Computed values

## HfGa2-type TiAl2, substitutional Mg on the Ti site (MgTi), x_Mg = 5%
HISS results
density of electronic states g(E) within roughly 0.4 eV on either side of the Fermi level: 0.300 states/eV per atom

## In4GeS3 [Pmmn, No. 59], (100) slab, slab thickness = 8.3 Å
r²SCAN results
density of electronic states g(E) within roughly 0.2 eV on either side of the Fermi level: 0.396 states/eV per atom